{"compound": "a-SiO2 slab with 4.1 surface OH per nm²", "system": "reaction O-H* + RuCpEt(CO)2 → O-RuEt(CO)2* + CpH (RuCpEt(CO)2 = dicarbonyl(cyclopentadienyl)(ethyl)ruthenium) at a full inhibitor layer of (dimethylamino)trimethylsilane (bound by SiMe3(NMe2) + H* → SiC3H9* + C2H7N; 2.8 per nm²), 1.45 nm² supercell, gas pressure 10 Pa", "method": "transition-state theory on optB88-vdW//r²SCAN+rVV10", "remark": "not checked against measurements; a higher saddle may lie on the way; an unconfirmed saddle; one patch of a glass that a learned potential made; the slab has a lower form; with estimated vibrations", "Arrhenius activation energy E_a with the adsorbed state as initial state, T = 250 °C [eV]": 3.10, "lg(k/s⁻¹) for the reaction starting from the adsorbed state, 250 °C": -17.9, "common logarithm of the rate coefficient for the reverse process (per second) at 250 °C": 8.1, "log10 of the probability of reaction per gas-surface collision at 250 °C": -28.9}